Within DFT (LDA), InHg2AgSe4 in I-42m is found to have a heat of formation of -0.3 eV/atom.
half-Heusler TiIrAs in F-43m was studied in PET-OMat-S (machine-learned potential), where its longitudinal wave velocity of the polycrystalline aggregate equals 4.761 km/s, its shear sound speed (polycrystalline) equals 2.218 km/s and its Debye temperature ΘD from the average sound velocity equals 286.0 K.